First-principles data

Pca2₁ HfO₂ with 6.25% Ce on the cation sites (coherently strained (001) film, -1% biaxial, disorder represented by one Hf₃₀Ce₂O₆₄ quasirandom cell, single ferroelectric domain, 1-axis long, 3-axis parallel to the fluorite-referenced polarization) was studied in DFT (PBEsol) (remark: not checked against measurements), where its C11 equals 413 GPa, its C22 equals 397 GPa, its C33 equals 398 GPa, its C23 equals 143 GPa, its C13 equals 134 GPa and its C12 equals 176 GPa.
wurtzite GaN with Be on 25% of the cation sites and Sn on 25% of the cation sites (stress-free, one quasi-random Ga24Be12Sn12N48 cell, single domain) was studied in r2SCAN meta-GGA (remark: not checked against measurements), where its C11 equals 308 GPa, its C12 equals 109 GPa, its C13 equals 96 GPa, its C33 equals 329 GPa and its C44 equals 89 GPa.
Hf₀.₅Zr₀.₅O₂ (polar orthorhombic Pca2₁) doped with Lu on 18.8% of the cation sublattice and charge-balanced by vacancies on 4.69% of O sites (unstressed, one Hf₁₃Zr₁₃Lu₆O₆₁ special quasi-random structure, single-domain, long axis labelled 1, positive 3 along the polarization relative to the fluorite parent phase) was studied in r2SCAN+rVV10 (remark: not checked against measurements; the polar phase is strongly distorted), where its C11 equals 358 GPa, its C22 equals 389 GPa, its C33 equals 390 GPa, its C23 equals 135 GPa, its C13 equals 118 GPa and its C12 equals 139 GPa.
GaN (wurtzite), Zn content 16.7% and Zr content 16.7% of cation sites (single-domain (0001) epitaxial film, +2% biaxial strain, alloy modeled by one Ga₃₂Zn₈Zr₈N₄₈ SQS) was studied in r2SCAN meta-GGA (remark: not checked against measurements), where its C11 equals 268 GPa, its C12 equals 113 GPa, its C13 equals 103 GPa, its C33 equals 233 GPa and its C44 equals 83 GPa.